[r2SCAN] Sr3PbO4 in Fmm2: formation energy per atom = -2.53 eV atom⁻¹
[r2SCAN] RbICl4 in C2/c: high-frequency dielectric constant ε∞ (r2SCAN) = 3.50